Computed values

The (1 0 0) facet of MgGaN (P4/nmm, tetragonal) (6.3 Å thick layer) was studied in PBEsol, where its ⟨d$_{NN}$⟩ equals 1.914 Å, its z$_{max}$ − z$_{min}$ of the slab's atomic positions equals 5.276 Å and its minimum atomic pair distance r$_{min}$ equals 1.806 Å.
Within PBE, the (11$\bar{2}$0) facet of YAuGe (P6$_3$mc, hexagonal) (6.7 Å thick layer) is found to have a ⟨d$_{NN}$⟩ of 2.773 Å, a z$_{max}$ − z$_{min}$ of the slab's atomic positions of 5.012 Å and a minimum atomic pair distance r$_{min}$ of 2.670 Å.
Within PBEsol, the (10$\bar{1}$0) facet of wurtzite aluminium antimonide (11.3 Å thick layer) is found to have a ⟨d$_{NN}$⟩ of 2.641 Å, a z$_{max}$ − z$_{min}$ of the slab's atomic positions of 9.379 Å and a minimum atomic pair distance r$_{min}$ of 2.586 Å.
Within r²SCAN, the (1 1 0) facet of thortveitite-type zinc pyrovanadate (10.1 Å thick layer) is found to have a ⟨d$_{NN}$⟩ of 1.770 Å, a z$_{max}$ − z$_{min}$ of the slab's atomic positions of 9.384 Å and a minimum atomic pair distance r$_{min}$ of 1.705 Å.
The (11$\bar{2}$0) facet of Ga$_2$AlSb$_3$ (P3m1, trigonal) (4.3 Å thick layer) was studied in LDA, where its ⟨d$_{NN}$⟩ equals 2.590 Å, its z$_{max}$ − z$_{min}$ of the slab's atomic positions equals 2.782 Å and its minimum atomic pair distance r$_{min}$ equals 2.578 Å.
Within PBE, the (010) surface of HfVSi4 (Amm2) (5.3 Å film) is found to have a ⟨d$_{NN}$⟩ of 2.496 Å, a z$_{max}$ − z$_{min}$ of the slab's atomic positions of 3.975 Å and a minimum atomic pair distance r$_{min}$ of 2.379 Å.
Within PBE, the (1 0 0) facet of NbMo$_5$ (P2/m, monoclinic) (8.3 Å thick layer) is found to have a ⟨d$_{NN}$⟩ of 2.588 Å, a z$_{max}$ − z$_{min}$ of the slab's atomic positions of 6.819 Å and a minimum atomic pair distance r$_{min}$ of 2.445 Å.
Within PBE, the (0 1 0) facet of TiGeO$_4$ (Cmmm, orthorhombic) (16.3 Å thick layer) is found to have a ⟨d$_{NN}$⟩ of 1.897 Å, a z$_{max}$ − z$_{min}$ of the slab's atomic positions of 15.63 Å and a minimum atomic pair distance r$_{min}$ of 1.819 Å.
The (11-20) surface of NaInS2 (R-3m) (5.7 Å film) was studied in PBEsol, where its ⟨d$_{NN}$⟩ equals 2.560 Å, its z$_{max}$ − z$_{min}$ of the slab's atomic positions equals 4.058 Å and its minimum atomic pair distance r$_{min}$ equals 2.401 Å.
Within PBE, the (1 0 0) facet of In$_2$GaTe$_3$ (Immm, orthorhombic) (8.7 Å thick layer) is found to have a ⟨d$_{NN}$⟩ of 2.924 Å, a z$_{max}$ − z$_{min}$ of the slab's atomic positions of 7.254 Å and a minimum atomic pair distance r$_{min}$ of 2.848 Å.
Within rev-vdW-DF2, a two-dimensional crystal of alpha-plumbous oxide (P4/nmm, tetragonal) (2L) is found to have a ⟨d$_{NN}$⟩ of 2.338 Å, a vertical distance between the top and bottom atoms of 7.550 Å and an avg. interlayer spacing of 5.143 Å.
The (11$\bar{2}$0) facet of Cd$_2$Zn$_3$S$_3$Se$_2$ (R3m, rhombohedral) (5.9 Å thick layer) was studied in LDA, where its ⟨d$_{NN}$⟩ equals 2.348 Å, its z$_{max}$ − z$_{min}$ of the slab's atomic positions equals 4.425 Å and its minimum atomic pair distance r$_{min}$ equals 2.219 Å.
Within PBEsol, a (11-20) film of MoB2 (about 11 Å thick, with Cr for the outermost Mo) is found to have a ⟨d$_{NN}$⟩ of 1.921 Å, a vertical distance between the top and bottom atoms of 9.092 Å and a substituent–host NN distance in the slab of 2.205 Å.
Within PBE, the (0 1 0) facet of WMo (Cmmm, orthorhombic) (11.3 Å thick layer) is found to have a ⟨d$_{NN}$⟩ of 2.689 Å, a z$_{max}$ − z$_{min}$ of the slab's atomic positions of 8.827 Å and a minimum atomic pair distance r$_{min}$ of 2.675 Å.
A (100) slab of TiAl$_4$ (~11 Å thick ({210} of the parent cubic lattice), outermost Al replaced by Ag) was studied in PBE, where its ⟨d$_{NN}$⟩ equals 2.680 Å, its vertical distance between the top and bottom atoms equals 9.394 Å and its substituent–host NN distance in the slab equals 2.659 Å.
The (0 1 0) facet of CoNiGe$_2$ (Pmn2$_1$, orthorhombic) (16.0 Å thick layer) was studied in PBE, where its ⟨d$_{NN}$⟩ equals 2.355 Å, its z$_{max}$ − z$_{min}$ of the slab's atomic positions equals 15.20 Å and its minimum atomic pair distance r$_{min}$ equals 2.331 Å.